SiSrON glass (33.6 at.% Si, 7.9 at.% Sr, 25.1 at.% O and 33.3 at.% N) | DFT-r2SCAN (remark: a learned potential made the glass) | static dielectric constant 8.553
silicon lithium oxide glass (Si$_{0.95}$Li$_{0.05}$O$_{1.925}$) | r²SCAN+rVV10 (remark: a learned potential made the glass) | optical relative permittivity ε$_{opt}$ 2.16 | static dielectric constant 4.02
amorphous Si62Sr25B13 oxynitride with 39% N | r²SCAN+rVV10 (remark: a learned potential made the glass) | mean bond length 2.045 Å | formation energy E$_{f}$ -2.259 eV atom⁻¹
Te-Se-Sb glass (38 at.% Se and 13 at.% Sb, balance Te) | r²SCAN+rVV10 (remark: a learned potential made the glass) | dens. 5.420 g/cm3 | Young's modulus 18.153 GPa | average number of nearest neighbors per atom 2.327 | mean bond length 2.700 Å | formation energy E$_{f}$ 0.021 eV atom⁻¹
amorphous Ge36P11Se53 | r²SCAN+rVV10 (remark: a learned potential made the glass; this method failed its lab check; its conductivities tend to be low) | thermal conductivity at 100 K from Allen-Feldman theory 0.151 W m⁻¹ K⁻¹ | thermal conductivity at 150 K from Allen-Feldman theory 0.162 W m⁻¹ K⁻¹ | thermal conductivity at 200 K from Allen-Feldman theory 0.167 W m⁻¹ K⁻¹ | thermal conductivity at 250 K from Allen-Feldman theory 0.169 W m⁻¹ K⁻¹ | thermal conductivity at 400 K from Allen-Feldman theory 0.172 W m⁻¹ K⁻¹ | thermal conductivity at 500 K from Allen-Feldman theory 0.173 W m⁻¹ K⁻¹
amorphous Al50Hf50 oxide | r²SCAN+rVV10 (remark: a learned potential made the glass) | dens. 6.900 g/cm3 | Young's modulus 166.585 GPa | average number of nearest neighbors per cation 5.546 | mean bond length 1.978 Å | formation energy E$_{f}$ -3.499 eV atom⁻¹
amorphous Si64C20H8N8 at 2.580 g/cm³ | r²SCAN+rVV10 (remark: a learned potential made the glass; this method failed its lab check; its conductivities tend to be low) | thermal conductivity at 100 K from Allen-Feldman theory 0.406 W m⁻¹ K⁻¹ | thermal conductivity at 150 K from Allen-Feldman theory 0.588 W m⁻¹ K⁻¹ | thermal conductivity at 200 K from Allen-Feldman theory 0.705 W m⁻¹ K⁻¹ | thermal conductivity at 250 K from Allen-Feldman theory 0.781 W m⁻¹ K⁻¹ | thermal conductivity at 400 K from Allen-Feldman theory 0.892 W m⁻¹ K⁻¹ | thermal conductivity at 500 K from Allen-Feldman theory 0.925 W m⁻¹ K⁻¹
Se-As glass (41 at.% As, balance Se) | DFT-r2SCAN (remark: a learned potential made the glass) | static dielectric constant 11.867